At the r2SCAN on r2SCAN+rVV10 geometries level, a free-standing HfO₂ slab (parent phase: antipolar orthorhombic Pbca, orientation: (001), cation layers: 6) (a × b × c = 10.0 × 5.2 × 5.0 Å for indexing, unterminated, 1 Al_Hf and 1 H_i in a 52 Å² surface cell, dopants in the sub-surface cation layer) (remark: not checked against measurements; includes a lasting rearrangement of the host; includes a move of the H to the surface) shows an E_sol (from α-Al2O3 and H₂O, releasing m-HfO₂) of -0.669 eV per Al and a doping-induced change in the vacuum level difference (dopant-side surface minus opposite surface) of -1.01 eV.